DFT results

HSE06@PBE gives the (001) surface of LiAlO2 (space group P41212) (7.8 Å film) an electron affinity χ of 2.18 eV. Experiment gives the (110) surface of InP (F-43m) an electron affinity of 4.38 eV (single crystal, (110) face, photoelectric threshold minus gap). GGA-PBEsol predicts that InP (1 1 0) (slab thickness = 4.2 Å) has an electron affinity χ of 3.68 eV.